{"formula": "AuLiCl₂", "sg": "I-42d", "case": "at the lattice parameters of LiAgCl₂", "xc": "r²SCAN+D3(BJ)", "lowest optical-branch frequency at the BZ center (negative for an imaginary mode) [1/cm]": -80.87, "average ε∞": 3.587, "n∞ (orientational average)": 1.894}
{"formula": "PbCdF₆", "sg": "R-3", "case": "at the lattice parameters of CdRhF₆", "xc": "r²SCAN", "remark": "without LO-TO splitting", "maximum zone-center phonon frequency (no LO-TO splitting) [1/cm]": 557}